| compound | space group | system | theory | density of states within about 0.4 eV of the Fermi level [states/eV per atom] |
|---|---|---|---|---|
| AgCuAu3Sn3 | Pm, monoclinic | - | vdW-DF-cx | 0.402 |
| NiAs | Cm, monoclinic | Zn_As defect (site 2 of 2), 1 in 18 | LDA | 0.522 |